| Crystal | Space group | System | Functional | Remark | Lowest optical phonon frequency at Γ (imaginary shown as negative) [1/cm] |
|---|---|---|---|---|---|
| wurtzite GaAs | P63mc, hexagonal | at 2 GPa | SevenNet-l3i5 (machine-learned potential) | - | 59.71 |
| InAlNSb | Pmm2, orthorhombic | - | PBEsol | - | 78.69 |
| K8SeS3 | Pm-3m | - | PBE+D3(BJ) | - | 74.49 |
| ordered Cs0.5K0.5 | Pm-3m, cubic | -2% biaxial strain in the (001) plane | PBEsol | doubtful: the differences between the cells may be largely numerical noise or rounding | 53.41 |
| zinc-blende CdS | F-43m, cubic | +2% uniaxial strain along [001] | PBE+D3(BJ) | - | 230.6 |
| LiCaSb | P4/nmm, tetragonal | +3% biaxial strain in the (001) plane | PBEsol | - | 79.45 |
| Heusler TiAlRu2 | Fm-3m | - | PET-MAD-S 1.6 (machine-learned potential) | - | 205.8 |
| CaZn5O6 | P-4m2 | - | SevenNet-l3i5 (machine-learned potential) | - | 50.84 |
| β-SnSe | Cmcm, orthorhombic | - | rev-vdW-DF2 | - | -44.13 |
| TaSi | Cmmm, orthorhombic | - | LDA | - | -96.72 |
| Sr2H2ClBr | P4mm, tetragonal | +2.25% shear strain between [110] and [001] | PBEsol | - | 90.55 |
| ReO3 | P6322, hexagonal | +3% biaxial strain in the (0001) plane, other dimensions held | MACE-MPA-0 (machine-learned potential) | - | 136.4 |